Calculations on a surface Zr atom (bonded to 6 O and H, and to C of the adsorbate; 1.5 Å below the adsorbate-free surface's top heavy atom) beside intact adsorbed Hf(NEtMe)4 on clean monoclinic ZrO₂(1̄11) slab (at a coverage of 0.75/nm²) with r²SCAN ΔSCF on r²SCAN+rVV10 geometries (remark: its lab check passed, but had no case like this; less sure, as electrons probably drifted into a level that the hole pulls down; less sure for a transition metal in a compound) yield a Zr 3d5/2 relative binding energy (substrate line set to zero) of -0.10 eV and a final-state contribution to the Zr 3d5/2 core-level shift relative to the substrate peak of -0.05 eV.